ScInO3 (space group No. 194), Sc_i⁰, 30-atom cell, μ_i = μ_i(pure element) / DFT-PBEsol (remark: doubtful) / ΔE_f: 0.92 eV
CaSO4 (space group F-43m), neutral S vacancy, 24-atom cell, from the pure elements / DFT-PBE / ΔE_f: 13.83 eV
Si7C (space group No. 38), O_i⁰, Si-rich environment, 32 atoms per supercell / DFT-r2SCAN / ΔE_f: -3.20 eV
BaSrRu2O6 (space group No. 38), Va_O⁰ (site 3 of 4), 30-atom cell, μ_i = μ_i(pure element) / DFT-PBEsol / ΔE_f: 3.55 eV
Pb3C2Ge (space group P3m1), neutral Ge vacancy, 24-atom cell, from the pure elements / DFT-r2SCAN / ΔE_f: -1.18 eV
ZrTiN2 (space group R-3m), neutral N vacancy (next to 3 Ti and 3 Zr), 32-atom cell, from the pure elements / DFT-r2SCAN (remark: doubtful: it includes the strain energy of another functional's geometry) / ΔE_f: 3.26 eV
SnSi2O6 (space group No. 5), Si_Sn⁰, 36-atom cell, μ_i = μ_i(pure element) / DFT-PBE / ΔE_f: -4.22 eV
InGa3As2Sb2 (space group No. 156), Sb_As⁰ (next to 3 Ga and 1 In), 32-atom supercell at +1.6% equibiaxial strain parallel to (0001), pure elements as reservoirs / DFT (LDA) (remark: doubtful: it includes the strain energy of another functional's geometry) / ΔE_f: -0.17 eV